[WC] Hf₄AuZn (space group C2/m): D(E) averaged from about 0.4 eV below to about 0.4 eV above E_F = 0.599 states/eV per atom
[GGA-PBEsol] ScIn₃Al₂N₆ (space group Cm): unit-cell parameter a = 12.41 angstrom, b = 3.367 angstrom, lattice parameter c = 8.027 angstrom